Calculated properties

According to MS1, W2TiO6 [P-6m2] (remark: doubtful: it includes the strain energy of another functional's geometry) has an enthalpy of formation of -2.08 eV/atom. According to DFT (r2SCAN), Ga2Ge2O7 [C2/c] has an enthalpy of formation of -1.93 eV/atom.